Calculations on rhombohedral Sc2SbS (space group No. 166) with r²SCAN yield an electronic density of states near the Fermi level (within about 0.2 eV) of 0.460 states/eV per atom, an avg. Fermi velocity vF of 4.779 10⁵ m/s, a Voigt–Reuss–Hill shear modulus of 52.92 GPa, a Hill Young's modulus EH of 131.0 GPa, an elastic constant C11 of 142.5 GPa and an elastic constant C12 of 39.68 GPa.
Calculations on cubic VSr2GeO6 (space group No. 225) (under +0.75% shear between [001] and [110]) with BLYP yield an electronic density of states near the Fermi level (within about 0.2 eV) of 0.405 states/eV per atom, a spin polarization ratio near the Fermi energy of 100 % and a largest local magnetic moment (spin contribution) of 0.971 μ_B.
With GGA-PBEsol, we obtain for Nb3TaC3 (space group R3m) an electronic density of states near the Fermi level (within about 0.2 eV) of 0.386 states/eV per atom.
Calculations on orthorhombic NiPt4Ag5 (space group No. 47) (at the lattice parameters of Co5Pt4Ni) with r2SCAN+rVV10 yield an electronic density of states near the Fermi level (within about 0.2 eV) of 0.632 states/eV per atom.
With MS-PBEl, we obtain for cubic Ru3Ta (space group No. 221) an electronic density of states near the Fermi level (within about 0.2 eV) of 1.077 states/eV per atom and an avg. Fermi velocity vF of 4.937 10⁵ m/s.
With HSE, we obtain for tetragonal FeNi2Pd4Co (space group No. 99) an electronic density of states near the Fermi level (within about 0.2 eV) of 0.415 states/eV per atom, a spin polarization ratio near the Fermi energy of -54.17 % and a largest local magnetic moment (spin contribution) of 3.441 μ_B.
With PBEsol+U, we obtain for cubic americium dioxide (space group No. 225) (remark: doubtful) an electronic density of states near the Fermi level (within about 0.2 eV) of 0.561 states/eV per atom, an avg. Fermi velocity vF of 3.119 10⁵ m/s and a spin polarization ratio near the Fermi energy of 100 %.
Calculations on NbZn2In (space group P4/mmm) (on the lattice of NbZn2Al) with optB88-vdW yield an electronic density of states near the Fermi level (within about 0.2 eV) of 0.215 states/eV per atom and an avg. Fermi velocity vF of 7.266 10⁵ m/s.